Simulation summary

compound & symmetry & case & functional & result \\
\hline
Ta$_{2}$Sb & P4/nmm & - & r2SCAN+D4 & atomic volume 21.2 Å³/atom \\
Cr$_{3}$B$_{2}$ & P4/mbm & (201) slab & r²SCAN & vacuum work function 4.92 eV \\